formula; symmetry; functional; remark; result
BaB2C2; I4/mcm; r2SCAN; -; "elastic constant C11 312 GPa; elastic constant C12 174 GPa; elastic constant C13 24.5 GPa; elastic constant C33 178 GPa; elastic constant C44 54.6 GPa; elastic constant C66 181 GPa"
HfPd2Zn; Fm-3m; r2SCAN; -; "volume-normalised absorption cross-section of a small spherical particle in water over 400–700 nm 24 μm²/μm³; volume-normalised absorption cross-section of a small spherical particle in water over 700–1350 nm 4.6 μm²/μm³"
Ta2CuSi; Amm2; r2SCAN; -; "interband ε2 at 3 eV 14; interband ε2 at 5 eV 12"
Y3Ag2; I4/mmm; r2SCAN; -; "mean Bader atomic volume of yttrium 21.1 Å3; mean Bader atomic volume of silver 31.9 Å3"
FeRhSn4; I422; r2SCAN; -; net magnetic moment μ 0.00 Bohr magnetons per atom
Hf2FeGa; P4/mmm; r2SCAN; -; "first-neighbor distance r(Hf–Fe) 2.75 Å; first-neighbor distance r(Hf–Ga) 2.87 Å"
CaCrF5; P21/c; r2SCAN+U; -; "mean Bader atomic volume of calcium 11.7 Å3; mean Bader atomic volume of chromium 7.5 Å3; mean Bader atomic volume of fluorine 15.5 Å3"
Mg5TiO4(BO3)2; Pmc21; r2SCAN; -; energy separation ΔE to the next valence band 0.00 eV
V4Al41; F-43m; r2SCAN; -; "first-neighbor distance r(V–Al) 2.54 Å; nearest-neighbour spacing d(Al–Al) 2.66 Å"
Tc5Si3; I4/mcm; r2SCAN; -; (ρλ)_max (worst transport axis) 18.4 ×10⁻¹⁶ Ω m²
HfTaC; P3m1; r2SCAN; -; "free-carrier plasma energy without interband screening 4.31 eV; lowest plasmon energy ħω_pl 20.97 eV; solar absorptance at zero transmittance 52 %; fraction of daylight transmitted by a 10-nm-thick film 27 %; width of the photon-energy range with hyperbolic dispersion 0.00 eV; average interband dielectric loss factor ε″ over the 800–2500 nm band 16"
Ca2GeN2; Cmce; r2SCAN; metallic, and in good metals electrons carry most of the heat; "Pugh's ductility index (B/G) 1.47; speed of longitudinal sound waves 6.51 km/s; transverse elastic wave velocity vt 3.89 km/s; Debye-averaged speed of sound 4.30 km/s; Debye temperature (ΘD) 512 K; theoretical minimum κL 1.3 W/(m K)"